hybrid DFT (HSE06) predicts that Al on Si's site next to N on O's site in Si2N2O (space group Cmc21) (charge 0, spin 1, about C1 symmetry, nucleus: N with 3 Si at 1.70 to 1.73 Å, 2.71 Å from the atom with the most spin) has a principal ¹⁴N hyperfine value (smallest in size) of 1.61 MHz, a principal ¹⁴N hyperfine value (middle in size) of 1.85 MHz, a principal ¹⁴N hyperfine value (largest in size) of 6.58 MHz and a core-polarization part of the isotropic ¹⁴N hyperfine coupling of -1.51 MHz.
hybrid DFT (HSE06) gives the (N_{i}–N_{i}) defect complex in AlN (aluminium nitride) (charge -1, spin 1/2, about C1 symmetry, nucleus: N with 1 N at 1.33 Å and 3 Al at 1.90 to 2.04 Å, part of the defect and with the most spin) a principal ¹⁴N hyperfine value (smallest in size) of -11.3 MHz, a principal ¹⁴N hyperfine value (middle in size) of -12.3 MHz, a principal ¹⁴N hyperfine value (largest in size) of 73.1 MHz and a core-polarization part of the isotropic ¹⁴N hyperfine coupling of -27.8 MHz.
hybrid DFT (HSE06) predicts that Pd on Si's site in β-Si3N4 (space group P63/m) (charge -1, spin 3/2, about Cs symmetry, nucleus: N with 3 Si at 1.72 to 1.73 Å, 4.49 Å from the atom with the most spin) (remark: the ground state is unsure) has a principal ¹⁴N hyperfine value (smallest in size) of 1.17 MHz, a principal ¹⁴N hyperfine value (middle in size) of 1.19 MHz, a principal ¹⁴N hyperfine value (largest in size) of 2.54 MHz and a core-polarization part of the isotropic ¹⁴N hyperfine coupling of -0.39 MHz.
hybrid DFT (HSE06) gives the (N_{O}–Sc_{Zr}) defect complex in baddeleyite (zirconium oxide) (charge +1, spin 1/2, on the O site with 3 Zr at a mean 2.09 Å, about C1 symmetry, nucleus: N with 1 O at 1.38 Å, 1 Sc at 2.13 Å and 1 Zr at 2.25 Å, part of the defect and with the most spin) a principal ¹⁴N hyperfine value (smallest in size) of -6.87 MHz, a principal ¹⁴N hyperfine value (middle in size) of -9.64 MHz, a principal ¹⁴N hyperfine value (largest in size) of 112 MHz and a core-polarization part of the isotropic ¹⁴N hyperfine coupling of -40.0 MHz.
hybrid DFT (HSE06) gives Al on Ga's site next to Ca on Ga's site in wurtzite GaN (space group P63mc) (charge +1, spin 1, about C1 symmetry, nucleus: N with 3 Ga at 1.96 to 1.98 Å and 1 Ca at 2.27 Å, with the most spin) a principal ¹⁴N hyperfine value (smallest in size) of -4.16 MHz, a principal ¹⁴N hyperfine value (middle in size) of -4.19 MHz, a principal ¹⁴N hyperfine value (largest in size) of 48.8 MHz and a core-polarization part of the isotropic ¹⁴N hyperfine coupling of -18.0 MHz.
hybrid DFT (HSE06) gives the (Mg_{B}–H_{i}) defect complex in c-boron nitride (charge -1, spin 1/2, about C3v symmetry, nucleus: N with 4 B at 1.56 to 1.59 Å, 3.14 Å from the atom with the most spin, mean of 3 alike) (remark: this charge is never the stable one) a principal ¹⁴N hyperfine value (smallest in size) of 6.37 MHz, a principal ¹⁴N hyperfine value (middle in size) of 6.39 MHz, a principal ¹⁴N hyperfine value (largest in size) of 7.00 MHz and a core-polarization part of the isotropic ¹⁴N hyperfine coupling of 0.09 MHz.
hybrid DFT (HSE06) gives N on O's site next to Sr on La's site in hexagonal La2O3 (space group P-3m1) (charge +3, spin 1/2, on the O site with 4 La at a mean 2.39 Å, about C1 symmetry, nucleus: N with 2 O at 1.35 Å, 1 Sr at 2.66 Å and 3 La at 2.68 to 3.29 Å, part of the defect and with the most spin) a principal ¹⁴N hyperfine value (smallest in size) of 0.24 MHz, a principal ¹⁴N hyperfine value (middle in size) of 1.59 MHz, a principal ¹⁴N hyperfine value (largest in size) of 107 MHz and a core-polarization part of the isotropic ¹⁴N hyperfine coupling of -34.8 MHz.
hybrid DFT (HSE06) predicts that the (Al_{Si}–N_{O}) defect complex in ZrSiO4 (zirconium orthosilicate) (space group I41/amd) (charge +3, spin 1/2, about C1 symmetry, nucleus: N with 1 O at 1.16 Å, part of the defect and with the most spin) has a principal ¹⁴N hyperfine value (smallest in size) of -19.5 MHz, a principal ¹⁴N hyperfine value (middle in size) of -23.9 MHz, a principal ¹⁴N hyperfine value (largest in size) of 104 MHz and a core-polarization part of the isotropic ¹⁴N hyperfine coupling of -42.7 MHz.
hybrid DFT (HSE06) gives the (Ge_{Y}–N_{O}) defect complex in bixbyite yttrium(III) oxide (charge +3, spin 1/2, on the Y site with 6 O at a mean 2.28 Å, about C1 symmetry, nucleus: N with 1 O at 1.35 Å, 1 Ge at 1.90 Å and 1 Y at 3.13 Å, part of the defect and with the most spin) a principal ¹⁴N hyperfine value (smallest in size) of -4.30 MHz, a principal ¹⁴N hyperfine value (middle in size) of -7.62 MHz, a principal ¹⁴N hyperfine value (largest in size) of 105 MHz and a core-polarization part of the isotropic ¹⁴N hyperfine coupling of -37.2 MHz.